DFT results

RPA@r2SCAN gives the sodium lanthanum thallium sulfide NaLa₂TlS₄ (space group P2/m) a formation energy per atom of -1.91 eV per atom.